Simulation summary

Crystal; Symmetry; System; Functional; Remark; Result
tantalum mononitride (TaN); P-62m, hexagonal; (10-10) face, ε-phase structure, 18.0 Å slab, with a stepped cut in a cell of 2.91 × 10.40 Å, on one of the slab's two faces, for the Ta atom 1.53 Å below the outermost atom; r²SCAN; "r2SCAN probably overstates the clean faces' magnetism; may depend on the slab's thickness"; "partial charge from Bader analysis 1.38 e; minimum Ta-N distance 2.13 angstrom"
antipolar orthorhombic (Pbca) ZrO2 doped with 12.5 cat.% La, charge-compensated by oxygen vacancies on 3.12% of the O sites; -; in-plane lattice fixed to the polar phase's (001) plane at -2% biaxial strain, most stable orientation of this phase, one Zr28La4O62 special quasirandom structure; r²SCAN; not checked against measurements; total energy minus that of the monoclinic film -29.8 meV per formula unit
surface-hydroxylated m-HfO2(-111) (2.3 OH_t and 2.3 OH_br per nm²); -; F atom (bonded to Si) of intact adsorbed SiF2, adsorption density 0.76 nm⁻²; PBEsol ΔSCF on r2SCAN+rVV10 geometries; its lab check passed, but had no case like this; E_B(F 1s) (adsorbate-free surface E_vac = 0, calibrated to one experimental line) 691.06 eV
SiF3(ads) on Pt(111); -; -; RPBE//rev-vdW-DF2; the same calculation in rev-vdW-DF2 missed its lab check; formation energy E_f with respect to gaseous HF, SiH4 and H2 -4.24 eV
palladium (111) surface, bare before adsorption, with 11.4 × 10¹⁴ F atoms/cm² adsorbed; -; 0.79 nm² supercell; r2SCAN+rVV10; "a rebuilt layer, which a real surface needn't reach; from a provisional projection; its electronic state is in doubt; r2SCAN+rVV10's magnetism here may be an artefact"; "pre-modification mean ICOHP of intact back bonds to Pd for lifted surface Pd coordinated by 4 added F -0.96 eV; avg. ICOHP, intact back bonds to Pd (modified surface, lifted surface Pd bonded to 4 added F) -0.33 eV"
splitting of Si(CH3)(OH)2–OSiH3 (a cluster mimicking low-k organosilica) at the Si–O bond by F⁻ in water; -; 2 additional explicit water molecules, 1 M etchant, associative mechanism; B3LYP-D4/C-PCM; this method missed its lab check; rise in G at 25 °C evaluated between the same two points as the ωB97M-V barrier 65.7 kJ/mol
wurtzite AlN with O on 6.25% of the anion sites and compensating vacancies on 2.08% of the cation sites; -; (0001) film at -2% biaxial strain, Al47N45O3 cell, lowest unconstrained path found for polarization reversal in 48 formula units; r2SCAN+rVV10; -; "transition-state cell volume normalised by the number of cation sites 20.46 Å3; transition-state c/a ratio 1.679; calculated band gap (at the transition state) 4.09 eV"
lateral Ge diffusion within the coincidence-lattice interface of Cu(111) on Ti-terminated TiN(111); -; 4:3 coincidence cell, rotation angle 30°, TiN strained by -2.4% and -2.4%; GGA-PBEsol; "the same calculation in r2SCAN missed its lab check; an idealized interface"; "Q along [-101] (formation + migration) 1.53 eV; Q along [1-21] (formation + migration) 1.53 eV"
amorphous-phase ZrSiO4; -; reaction Si-O + H2 → Si-H + H-O of one molecule with one Si-O bond, one typical bond, r = 1.64 Å, θ(Si–O–Si) = 120°, nearest neighbors of attacked Si: 4 O, of leaving O: 2 Si; rev-vdW-DF2 on r2SCAN+rVV10 geometries; "the same calculation in r2SCAN+rVV10 missed its lab check on reaction energies; a learned potential made the glass; other bonds change too; the search is unsure in glasses with a metal"; E(product) − E(empty glass) − E(free molecule) 1.82 eV
In-O bond breaking by HF2⁻(aq) in In2O3 modeled as an InF2(H2O)-OIn(OH)2(H2O) cluster; -; microsolvated by 3 extra waters, 1 mol/L etchant, metal binds the entering ligand first; r2SCAN-D4/SMD//B3LYP-D4; "this method missed its lab check; in ωB97M-V/SMD it lies below a neighboring minimum, so is no barrier from that side; includes the metal's uptake of water; the metal may hold too few waters; forms with a further bridge, which can be much lower, were left out"; Gibbs free energy of TS3 (2 H transfers) relative to the separated reactants at 25 °C -87.4 kJ/mol
IGZO (InGaZnO4); P2/m, monoclinic; vacancy–Si defect pair (V_In–Si_Ga), cation-ordered structure, In site coordinated by 6 O, average distance 2.19 Å, total magnetic moment 2 μB for q = 0 and 1 μB for q = -1; HSE06 + one-dimensional multiphonon theory; "one charge is never the lowest (negative U); the same atoms are lower as another defect; the carrier changes its orbital on the way; from an extrapolated curve; near or past the s-wave limit, so it only shows fast capture; such values missed their lab check badly, and real capture can be far faster"; "σ_p(T = 300 K) for direct multiphonon capture of a hole at a defect of charge -1 1.6e-13 cm²; σ_p(T = 150 K) for direct multiphonon capture of a hole at a defect of charge -1 3.8e-13 cm²; σ_p(T = 450 K) for direct multiphonon capture of a hole at a defect of charge -1 9.5e-14 cm²; hole capture coefficient C_p at 300 K by direct multiphonon capture, initial charge state -1 1.3e-06 cm³/s; activation energy of the hole capture cross section near 300 K for charge state -1 -0.03 eV"
Ni2Al3; P-3m1; dissolved Hf, rich limits set by the pure elements or spontaneous vacancies, ignoring other compounds; RPBE on r2SCAN geometries; "the same calculation in r2SCAN missed its lab check; may not be converged with the cell's size; this route is in doubt"; "equilibrium activation energy Q for diffusion via Ni vacancies in the Ni-rich limit, measured from its lowest-energy site 6.21 eV; activation energy for Ni-vacancy-mediated diffusion at equilibrium under Al-rich conditions, referenced to the most stable site 2.24 eV"
ScAl; Pm-3m, cubic; free-standing 1.52 nm diameter [100] nanowire, wire stoichiometry Al16Sc16, 32 atoms in the 1D unit cell; PBEsol on rescaled r2SCAN geometries; this method missed its lab check on elements' work functions; work function 3.59 eV
single Sb atom adsorbed at an A-type, square-microfaceted step of Hf(0001); -; -; GGA-PBEsol; -; energy change for attachment to the step from the lower terrace, relative to the terrace site -0.718 eV
the reaction Co(PF3)3* → Co(PF3)2* + PF3* on Co/Si-terminated CoSi2(110); -; -; harmonic transition-state theory on RPBE//rev-vdW-DF2; -; "log10 of the forward rate constant in s⁻¹ at 200 °C 3.4; log10 of the forward rate constant in s⁻¹ at 300 °C 5.0; log10 of the forward rate constant in s⁻¹ at 400 °C 6.2; log10 of the reverse reaction rate per site in s⁻¹ at unit coverages and 300 °C 0.7"
silicon carbide (SiC); P6_3mc, hexagonal; W on Si's site at the C core of the basal 90° Shockley partial, 4H polytype, Burgers vector 1/3⟨1-100⟩, line along ⟨11-20⟩, glide plane (0001), core structure: glide set, with the single-period reconstruction, one defect per 12.3 Å of line; r²SCAN; -; "nearest-neighbour distance of W in the bulk, charge state +1 1.98 angstrom; q_Löwdin(W), bulk, defect charge +1 1.18 e; local magnetic moment of W in the bulk host, charge state +1 (Hirshfeld partitioning) 0.67 Bohr magnetons"
Zr at the Σ19 (116)[1-10] symmetric tilt grain boundary in bcc Mo; -; one solute atom per 0.61 nm²; RPBE; only its sign in r2SCAN was checked against measurements; Rice-Wang ΔW_sep per solute, no solute migration to a better surface site after cleavage (< 0 embrittling) 0.71 eV
hydroxylated α-phase Al2O3(0001) at 15.3 bridging OH per nm²; -; reaction O-H* + Al2Me6 → O-Al2Me5* + CH4 (first ligand exchange), cell area 1.37 nm²; r2SCAN+rVV10; "a bond of the adsorbed molecule has already changed; that state lies past the path's highest saddle"; ZPE correction to the pre-reaction adsorption energy 0.00 eV
clean wurtzite ZnO(10-10) slab; -; ordered monolayer of the thiol C11H24OS (R-SH → RS* + H*, R = 11-hydroxyundecyl, H* on a surface anion), coverage 4.47 molecules nm⁻², 3 per surface cell; rev-vdW-DF2; this kind of calculation missed its lab check; monolayer height, measured from the uncoated surface's highest atom to the molecules' highest atom with H omitted 13.7 angstrom
alpha-quartz silicon dioxide; -; Cu–Sn defect pair (Cu_i–Sn_Si), ground-state configuration in each charge state; DD-r2SCAN; "the supercell may bias an open shell's anisotropy; not checked against measurements"; "lowest diagonal component of the elastic dipole tensor in its principal axes, for charge state +2 and a Fermi level at the valence band edge (positive if it swells the crystal) -2.6 eV; median eigenvalue of P_ij for q = +2 and E_F = E_v (positive = lattice expansion) 0.3 eV; largest principal value of the elastic dipole tensor in charge state +2 with the Fermi level at the VBM (positive for lattice expansion) 10.2 eV"
HZO (HfZrO4); Pc, monoclinic; W–Mg defect pair (W_Hf–Mg_Hf), polar orthorhombic phase, Hf and Zr in alternate (001) planes, charge -2, spin 1, about C1 symmetry, nucleus: Mg with 6 O at 2.07 to 2.30 Å, part of the defect, 3.57 Å from the atom with the most spin; HSE; -; "atomic spin population (Voronoi partitioning) 0.003 electrons; PAW-sphere s spin population of the atom 0.001 electrons"
amorphous In-Ga-Zn oxide (In:Ga:Zn = 4:1:1); -; "O atom (bonded to 3 In and 1 Zn; 3.84 Å from the defect) at interstitial H (charge +1; as a hydroxyl; nearest metals In at 2.5 Å, Zn at 2.5 Å, In at 2.6 Å, In at 2.8 Å and In at 3.0 Å)"; LAK on r2SCAN geometries; "such values missed their lab check; a learned potential made the glass; the sign means little, as η is near 1"; ¹⁷O quadrupolar coupling constant C_Q 2.25 MHz
the reaction SiH3N(CH3)2* → N(CH3)2* + SiH3* on Ni-terminated δ-Ni2Si(100) (axes b < a < c) precovered with 2.9 PF3 per nm²; -; 1.05 nm² cell; optB88-vdW//rev-vdW-DF2; the same calculation in rev-vdW-DF2 missed its lab check on clean surfaces' barriers; "apparent activation barrier, referenced to the gas-phase reactant -1.21 eV; change in transition-state energy from the clean surface, with both energies relative to the gas 0.05 eV"
reactant-side complex (gas-phase ligand exchange, Rh(CH3)F5 + Al(CH3)3 → Rh(CH3)2F4 + Al(CH3)2F); -; spin-3/2 state; ωB97M-V//ωB97X-D3(BJ); "not checked against measurements; a species has a lower, rearranged form; a species is a high-lying quartet, not what would really form"; relative enthalpy at 298 K (vs. separated reactants) -407.1 kJ/mol